DFT results

Q: What does r2SCAN meta-GGA give for AlNb3 in Immm (on the lattice of AlW3)?
A: The average nearest-neighbor distance is 2.675 Å and the first-shell ⟨d⟩ at the Nb site is 2.861 Å.

Q: What does DFT (PBEsol) give for BeCd3S2Se2 in R3m (on the lattice of BeZn3S2Se2)?
A: The average nearest-neighbor distance is 2.259 Å and the mean Cd-site bond distance (CN = 4) is 2.395 Å.

Q: What does DFT (PBEsol) give for LiAu2 in Fd-3m (on the lattice of LiPt2)?
A: The average nearest-neighbor distance is 2.746 Å and the mean Au-site bond distance (CN = 6) is 2.596 Å.

Q: What does DFT (PBEsol) give for La2AgAs2O in C2/m (on the lattice of La2AgP2O)?
A: The average nearest-neighbor distance is 2.420 Å and the mean As-site bond distance (CN = 2) is 2.463 Å.